First-principles data

The (101) surface of Ag2GaBSe4 (space group I-4) was studied in band alignment in G0W0 (on r2SCAN's bands) (remark: from the mean of two faces 0.4 eV apart), where its ionization energy (G0W0) equals 6.39 eV and its EA (G0W0) equals 4.33 eV.

Within DFT-r2SCAN, Dy₂ThGa₄ (space group Immm, orthorhombic) is found to have a formation energy from the elements of -0.76 eV/atom.

Li7CuMg48Sc8O64 (space group I4/mmm) was studied in DFT-HSE06, where its computed band gap equals 3.72 eV.

Within r2SCAN+rVV10, La₅Pb₂As (space group Pbam, orthorhombic) is found to have a net magnetization of 0.00 μB/atom.

Within r2SCAN+rVV10, ScTe₅ (space group Cmcm, orthorhombic) is found to have a formation energy from the elements of -0.54 eV/atom.

Within DFT-r2SCAN, Nd2MgZrO6 (space group P21/c) is found to have a mass density of 6.44 g/cc and a decomposition energy (negative if stable) of 4 meV/atom.

Within DFT-HSE06, Ag2GeSeS2 (space group Cmc21) is found to have a computed direct band gap of 1.45 eV and a computed electronic band gap Eg with SOC included of 1.44 eV.

CaMg₂Ga₄ (space group C2/c, monoclinic) was studied in DFT-r2SCAN, where its bulk modulus K equals 53 GPa.